First-principles data

| crystal | symmetry | theory | remark | E$_{form}$ [eV/atom] |
|---|---|---|---|---|
| Hf3ZrMo4Si4 | Pm | SCAN+rVV10 | doubtful: it includes the strain energy of another functional's geometry | -0.72 |